First-principles data

PET-OMat-S (machine-learned potential) predicts that InGaAlP3 (No. 156) has a mean atomic volume of 23 Å^3/atom.
HSE06@PBE gives the ordered Ge0.5Si0.5O2 (001) surface (No. 4) (14.1 Å film) a calculated smallest valence-to-conduction band gap at the same k-point of 4.851 eV.
SevenNet-0 (machine-learned potential) predicts that ordered CdGe0.5Si0.5O3 (No. 146) has a mean atomic volume of 11 Å^3/atom.
HSE06@PBE gives the ordered ZnSe0.5Te0.5 (11-20) surface (No. 156) (8.2 Å film) a calculated band-gap energy of 2.9 eV. Experimentally, bulk ZnSe0.5Te0.5 (alloy, F-43m) has a band gap of 2.12 eV.
r2SCAN predicts that NaBiF6 (No. 225) (remark: doubtful) has a lattice constant a of 8.508 Å.
LDA predicts that Hf2Ti2C3N (R-3m) (remark: doubtful: it includes the strain energy of another functional's geometry) has a ΔEf of -1.4 eV atom⁻¹.
PBE gives TiMoAl4 (No. 10) a calculated band-gap energy of 0.0 eV.
MACE-MPA-0 (machine-learned potential) predicts that ordered Ba0.5Ca0.5Hf0.75Ti0.25O3 (No. 81) has an ω_max(Γ) of the simulation cell of 800.2 cm⁻¹ and an enthalpy of mixing ΔH_mix from the I-42m end members BaCaTi2O6 and BaCaHf2O6 of 6.860 meV atom⁻¹.
r2SCAN gives Te_Se in Mg4P2Se (No. 123) (1 in 4) a mean density of states in a window of roughly ±0.4 eV centred on EF of 0.368 states/eV per atom.
PET-MAD-S 1.6+D3(BJ) (machine-learned potential) gives the ordered Cd0.6Zn0.4S0.6Se0.4 (11-20) surface (No. 160) (6.1 Å film) a surface energy γ of 0.6 J m-2.
PET-OMat-S (machine-learned potential) predicts that the (110) surface of B2 CoFe (Pm-3m) (9.9 Å film) has a surface energy γ of 2.3 J m-2.
PET-OMat-S (machine-learned potential) gives Mg3Cd3Te5Se (No. 8) a VRH shear modulus G of 12.89 GPa, a Hill Young's modulus EH of 34.57 GPa, an ω_max(Γ) of the simulation cell of 253.6 cm⁻¹, an enthalpy of mixing ΔH_mix from the P31m end members Cd6Te5Se and Mg6Te5Se of 8.814 meV atom⁻¹, an isotropic Poisson ratio (VRH) of 0.341 and a longitudinal sound speed in the polycrystalline material of 3.421 km s⁻¹.
SCAN gives the KYS2 (11-20) surface (No. 166) (6.1 Å film) a conduction band minimum below the vacuum level of 2.3 eV.
PBE predicts that the ordered Hf0.5Zr0.5O2 (100) surface (No. 59) (3.6 Å film) has a calculated smallest valence-to-conduction band gap at the same k-point of 3.733 eV.
PBE predicts that the TiVO4 (100) surface (No. 65) (9.7 Å film) has an electron work function of 5.9 eV.
PBE predicts that ordered In0.5Al0.5P0.5As0.5 (No. 160) has a calculated widest gap in the density of states around EF of 0.605 eV and a calculated gap between the highest occupied and lowest unoccupied levels of 0.605 eV.